DFT results

PET-MAD-S 1.6+D3(BJ) (machine-learned potential) run on Be2Zn2SeS3 [Cm] finished: incompressibility = 83 GPa
GGA-PBEsol run on cubic NbMn4Pb [F-43m] finished: incompressibility = 200 GPa